Formula, Space group, Case, Method, Remark, Seebeck coefficient at 900 K (doping 1e+18 per cm³) [μV/K], Seebeck coefficient at 900 K (doping 1e+19 per cm³) [μV/K], Seebeck coefficient at 900 K (doping 1e+20 per cm³) [μV/K], Seebeck coefficient at 900 K (doping 1e+21 per cm³) [μV/K]
intermetallic CaGa₂, "P6₃/mmc, no. 194", conduction-band electrons, r2SCAN + SOC, "The undoped crystal's own electrons and holes change the coefficient by 10 μV/K or more up to 10²¹ per cm³ at 300 K, up to 10²¹ at 600 K and up to 10²¹ at 900 K, and the second set's often at heavier doping and lower temperature too. Those values hang on the overlap, and on giving electrons and holes the same relaxation time. r2SCAN can close a real gap. HSE06 gives these bands no gap", -36, -37, -41, -59
BaPb, Cmcm, holes, r2SCAN + SOC, "The undoped crystal's own electrons and holes change the coefficient by 10 μV/K or more up to 10²¹ per cm³ at 300 K, up to 10²¹ at 600 K and up to 10²¹ at 900 K, and the second set's often at heavier doping and lower temperature too. Those values, of which some even have their sign reversed, hang on the overlap, and on giving electrons and holes the same relaxation time. r2SCAN can close a real gap. HSE06 gives these bands no gap", -23, -23, -22, -6
ScAlO3, R-3, electrons, HSE06 + SOC, -, -866, -668, -469, -272
platinum indium gallium oxide PtIn₆Ga₂O₈, "Fm3̄m, no. 225", holes, HSE06 + SOC, -, 809, 624, 425, 223
strontium copper arsenide SrCuAs, "P6₃/mmc, no. 194", conduction-band electrons, r2SCAN + SOC, "The undoped crystal's own electrons and holes change the coefficient by 10 μV/K or more up to 10¹⁹ per cm³ at 300 K, up to 10²⁰ at 600 K and up to 10²⁰ at 900 K, and the second set's often at heavier doping and lower temperature too. Those values, of which some even have their sign reversed, hang on the gap, and on giving electrons and holes the same relaxation time. r2SCAN usually makes a gap too narrow. HSE06 gives these bands a gap of 0.49 eV", 50, 37, -87, -148
thorium tantalum oxide ThTa₂O₇, "C2/m, no. 12", holes, HSE06 + SOC, -, 749, 550, 352, 158
hexagonal hafnium diboride, -, holes, HSE06 + SOC, -, -29, -29, -30, -33
SnSi2O6, C2/c, holes, HSE06 + SOC, -, 833, 634, 436, 237